With DFT (r2SCAN), we obtain for Gd3Nb4O3 in Cm a ρ of 8.23 g/cm3, an E_compound − E_competing phases of 78 meV/atom, a cohesive energy Ec of 6.41 eV atom⁻¹ and a density of states at the Fermi level of 0.61 per eV per atom.